At the r2SCAN meta-GGA level, a Ga atom (bonded to 4 O; 3.94 Å from the defect) at an O vacancy (charge +2; the missing O was bonded to 2 In and 1 Ga; nearest metals In at 2.2 Å, Ga at 2.5 Å, Zn at 3.2 Å, Zn at 3.3 Å and In at 3.3 Å) in amorphous In-Ga-Zn oxide (In:Ga:Zn = 5:1:6) (remark: not checked against measurements; a learned potential made the glass; includes a lasting rearrangement of the glass; without the cell's charged background, about 0.2 eV higher per unit of positive charge; with the core hole its sign may differ) shows an initial-state Ga 1s core-level binding energy shift relative to the Ga average in the defect-free film of -0.04 eV and a defect-induced initial-state shift in the Ga 1s binding energy of the same atom of -0.25 eV.

According to r2SCAN meta-GGA, a Ga atom (neighbours O at 1.82, 1.84 and 1.88 Å; H at 1.63 Å; nearest metal In at 2.89 Å; 1.63 Å from the defect) at interstitial H (charge -1; as H on metal; nearest metals Ga at 1.6 Å, In at 2.1 Å, Zn at 2.6 Å, Zn at 3.2 Å and Zn at 3.3 Å) in amorphous InGaZnO<sub>4</sub> cooled from the melt at 3 K/ps (remark: not checked against measurements; a learned potential made the glass; usually not the lowest form at this charge; includes a lasting rearrangement of the glass; without the cell's charged background, about 0.2 eV higher per unit of positive charge; with the core hole its sign may differ) has an initial-state Ga 1s core-level binding energy shift relative to the Ga average in the defect-free film of 0.05 eV and a defect-induced initial-state shift in the Ga 1s binding energy of the same atom of 0.28 eV.

According to r2SCAN meta-GGA, a Ga atom (bonded to 4 O; 2.86 Å from the defect) at an O vacancy holding one H (charge +1; as H on metal; the missing O was bonded to 3 In and 1 Ga; nearest metals In at 2.0 Å, In at 2.2 Å, In at 2.3 Å, Ga at 2.9 Å and In at 3.7 Å) in In-Ga-O in the amorphous phase (In:Ga at. ratio 3:1) (remark: not checked against measurements; a learned potential made the glass; without the cell's charged background, about 0.2 eV higher per unit of positive charge; with the core hole its sign may differ) has an initial-state Ga 1s core-level binding energy shift relative to the Ga average in the defect-free film of 0.28 eV and a defect-induced initial-state shift in the Ga 1s binding energy of the same atom of -0.11 eV.

According to r2SCAN meta-GGA, a Ga atom (bonded to 4 O; 3.00 Å from the defect) at an O vacancy (charge +2; the missing O was bonded to 3 Ga; nearest metals Ga at 1.9 Å, Ga at 2.1 Å, Ga at 2.3 Å, Ga at 3.0 Å and Ga at 3.1 Å) in a-Ga<sub>2</sub>O<sub>3</sub> (remark: not checked against measurements; a learned potential made the glass; includes a lasting rearrangement of the glass; without the cell's charged background, about 0.2 eV higher per unit of positive charge; with the core hole its sign may differ) has an initial-state Ga 1s core-level binding energy shift relative to the Ga average in the defect-free film of 0.40 eV and a defect-induced initial-state shift in the Ga 1s binding energy of the same atom of 0.04 eV.

At the r2SCAN meta-GGA level, a Ga atom (bonded to 4 O; 3.00 Å from the defect) at an O vacancy holding one H (charge +1; as H on metal; the missing O was bonded to 1 In and 2 Zn; nearest metals Zn at 1.8 Å, In at 2.0 Å, Zn at 3.0 Å, Zn at 3.1 Å and Ga at 3.1 Å) in amorphous phase of In-Ga-Zn-O with 1:1:4 cation stoichiometry (remark: not checked against measurements; a learned potential made the glass; without the cell's charged background, about 0.2 eV higher per unit of positive charge; with the core hole its sign may differ) shows an initial-state Ga 1s core-level binding energy shift relative to the Ga average in the defect-free film of 0.11 eV and a defect-induced initial-state shift in the Ga 1s binding energy of the same atom of 0.02 eV.

According to r2SCAN meta-GGA, a Ga atom (with a share of the trapped electrons; neighbours O at 1.88, 1.93 and 1.97 Å; nearest metal Zn at 2.97 Å; 1.75 Å from the defect) at an O vacancy (charge 0; the missing O was bonded to 1 In, 1 Ga and 1 Zn; nearest metals Ga at 1.7 Å, In at 1.8 Å, Zn at 2.5 Å, Zn at 3.3 Å and Zn at 3.5 Å) in amorphous phase of In-Ga-Zn-O with 1:3:6 cation stoichiometry (remark: not checked against measurements; a learned potential made the glass; with the core hole its sign may differ) has an initial-state Ga 1s core-level binding energy shift relative to the Ga average in the defect-free film of 0.37 eV and a defect-induced initial-state shift in the Ga 1s binding energy of the same atom of 0.09 eV.

At the r2SCAN meta-GGA level, a Ga atom (bonded to 4 O; to 5 O without the defect; 2.34 Å from the defect) at an O vacancy holding two H (charge +2; as one H on metal and a hydroxyl; the missing O was bonded to 1 In and 3 Ga; nearest metals Ga at 1.9 Å, Ga at 2.2 Å, Ga at 2.3 Å, In at 2.5 Å and Ga at 3.6 Å) in In-Ga-O in the amorphous phase (In:Ga at. ratio 1:5) (remark: not checked against measurements; a learned potential made the glass; without the cell's charged background, about 0.2 eV higher per unit of positive charge; with the core hole its sign may differ) shows an initial-state Ga 1s core-level binding energy shift relative to the Ga average in the defect-free film of 0.71 eV and a defect-induced initial-state shift in the Ga 1s binding energy of the same atom of 0.58 eV.

According to r2SCAN meta-GGA, a Ga atom (bonded to 4 O; 2.83 Å from the defect) at an O vacancy (charge +2; the missing O was bonded to 3 Ga; nearest metals Ga at 2.5 Å, Ga at 2.6 Å, Ga at 2.8 Å, Zn at 3.5 Å and Ga at 3.6 Å) in amorphous In-Ga-Zn oxide (In:Ga:Zn = 1:2:1) (remark: not checked against measurements; a learned potential made the glass; includes a lasting rearrangement of the glass; without the cell's charged background, about 0.2 eV higher per unit of positive charge; with the core hole its sign may differ) has an initial-state Ga 1s core-level binding energy shift relative to the Ga average in the defect-free film of 0.48 eV and a defect-induced initial-state shift in the Ga 1s binding energy of the same atom of 0.22 eV.

At the r2SCAN meta-GGA level, a Ga atom (bonded to 4 O; to 5 O without the defect; 3.54 Å from the defect) at an O vacancy (charge +2; the missing O was bonded to 2 In and 1 Ga; nearest metals Ga at 1.8 Å, In at 2.5 Å, In at 2.6 Å, In at 2.9 Å and In at 3.4 Å) in In-Ga-O in the amorphous phase (In:Ga at. ratio 2:1) (remark: not checked against measurements; a learned potential made the glass; includes a lasting rearrangement of the glass; without the cell's charged background, about 0.2 eV higher per unit of positive charge; with the core hole its sign may differ) shows an initial-state Ga 1s core-level binding energy shift relative to the Ga average in the defect-free film of 0.27 eV and a defect-induced initial-state shift in the Ga 1s binding energy of the same atom of 0.34 eV.

At the r2SCAN meta-GGA level, a Ga atom (bonded to 4 O; 2.59 Å from the defect) at an O vacancy holding two H (charge +2; as one H on metal and a hydroxyl; the missing O was bonded to 1 In, 1 Ga and 2 Zn; nearest metals In at 2.0 Å, Zn at 2.2 Å, Zn at 2.4 Å, Ga at 2.6 Å and Zn at 3.5 Å) in amorphous In-Ga-Zn oxide (In:Ga:Zn = 1:1:2) (remark: not checked against measurements; a learned potential made the glass; includes a lasting rearrangement of the glass; without the cell's charged background, about 0.2 eV higher per unit of positive charge; with the core hole its sign may differ) shows an initial-state Ga 1s core-level binding energy shift relative to the Ga average in the defect-free film of 0.17 eV and a defect-induced initial-state shift in the Ga 1s binding energy of the same atom of -0.20 eV.

At the r2SCAN meta-GGA level, a Ga atom (neighbours O at 1.84, 1.87 and 1.87 Å; H at 1.57 Å; nearest metal In at 3.01 Å; 1.57 Å from the defect) at an O vacancy holding one H (charge +1; as H on metal; the missing O was bonded to 2 Ga and 1 Zn; nearest metals Ga at 1.8 Å, Zn at 2.1 Å, Ga at 2.3 Å, Zn at 2.9 Å and In at 3.2 Å) in amorphous phase of In-Ga-Zn-O with 2:1:2 cation stoichiometry (remark: not checked against measurements; a learned potential made the glass; without the cell's charged background, about 0.2 eV higher per unit of positive charge; with the core hole its sign may differ) shows an initial-state Ga 1s core-level binding energy shift relative to the Ga average in the defect-free film of 0.29 eV and a defect-induced initial-state shift in the Ga 1s binding energy of the same atom of 0.11 eV.

At the r2SCAN meta-GGA level, a Ga atom (neighbours O at 1.83, 1.84 and 1.90 Å; H at 1.64 Å; nearest metal Zn at 2.84 Å; 1.64 Å from the defect) at an O vacancy holding two H (charge +2; as one H on metal and a hydroxyl; the missing O was bonded to 2 Ga and 1 Zn; nearest metals Ga at 1.8 Å, Ga at 1.9 Å, Zn at 2.1 Å, Ga at 2.5 Å and Ga at 3.7 Å) in amorphous In-Ga-Zn oxide (In:Ga:Zn = 2:1:1) (remark: not checked against measurements; a learned potential made the glass; without the cell's charged background, about 0.2 eV higher per unit of positive charge; with the core hole its sign may differ) shows an initial-state Ga 1s core-level binding energy shift relative to the Ga average in the defect-free film of 0.58 eV and a defect-induced initial-state shift in the Ga 1s binding energy of the same atom of 0.47 eV.

According to r2SCAN meta-GGA, a Ga atom (neighbours O at 1.83, 1.85 and 1.92 Å; H at 1.57 Å; nearest metal Ga at 2.88 Å; 1.57 Å from the defect) at an O vacancy holding one H (charge -1; as H on metal; the missing O was bonded to 1 In and 3 Ga; nearest metals Ga at 1.8 Å, Ga at 2.2 Å, In at 2.2 Å, Ga at 2.4 Å and Ga at 3.0 Å) in amorphous phase of In-Ga-Zn-O with 1:3:2 cation stoichiometry (remark: not checked against measurements; a learned potential made the glass; metals trap two of the electrons, and in HSE06 such forms are almost never as stable as charge +1; includes a lasting rearrangement of the glass; without the cell's charged background, about 0.2 eV higher per unit of positive charge; with the core hole its sign may differ) has an initial-state Ga 1s core-level binding energy shift relative to the Ga average in the defect-free film of 0.03 eV and a defect-induced initial-state shift in the Ga 1s binding energy of the same atom of -0.12 eV.

According to r2SCAN meta-GGA, a Ga atom (bonded to 5 O; 2.21 Å from the defect) at interstitial H (charge -1; as H on metal; nearest metals Ga at 1.5 Å, Ga at 2.2 Å, Ga at 2.8 Å, Ga at 3.1 Å and Ga at 3.7 Å) in amorphous In-Ga oxide (In:Ga = 1:2) (remark: not checked against measurements; a learned potential made the glass; usually not the lowest form at this charge; includes a lasting rearrangement of the glass; without the cell's charged background, about 0.2 eV higher per unit of positive charge; with the core hole its sign may differ) has an initial-state Ga 1s core-level binding energy shift relative to the Ga average in the defect-free film of -0.21 eV and a defect-induced initial-state shift in the Ga 1s binding energy of the same atom of -0.21 eV.

According to r2SCAN meta-GGA, a Ga atom (bonded to 4 O; 3.34 Å from the defect) at interstitial H (charge -1; as a hydroxyl; nearest metals Ga at 2.6 Å, In at 2.6 Å, In at 2.6 Å, In at 2.7 Å and In at 3.2 Å) in In-Ga-O in the amorphous phase (In:Ga at. ratio 1:1) (remark: not checked against measurements; a learned potential made the glass; it may ionize in a larger cell; metals trap two of the electrons, and in HSE06 such forms are almost never as stable as charge +1; without the cell's charged background, about 0.2 eV higher per unit of positive charge; with the core hole its sign may differ) has an initial-state Ga 1s core-level binding energy shift relative to the Ga average in the defect-free film of -0.13 eV and a defect-induced initial-state shift in the Ga 1s binding energy of the same atom of -0.04 eV.

According to r2SCAN meta-GGA, a Ga atom (bonded to 5 O; 3.44 Å from the defect) at an O vacancy holding one H (charge +1; as H on metal; the missing O was bonded to 3 In and 1 Zn; nearest metals In at 2.0 Å, In at 2.2 Å, Zn at 2.3 Å, In at 2.4 Å and Zn at 3.2 Å) in amorphous phase of In-Ga-Zn-O with 4:1:1 cation stoichiometry (remark: not checked against measurements; a learned potential made the glass; without the cell's charged background, about 0.2 eV higher per unit of positive charge; with the core hole its sign may differ) has an initial-state Ga 1s core-level binding energy shift relative to the Ga average in the defect-free film of 0.10 eV and a defect-induced initial-state shift in the Ga 1s binding energy of the same atom of 0.12 eV.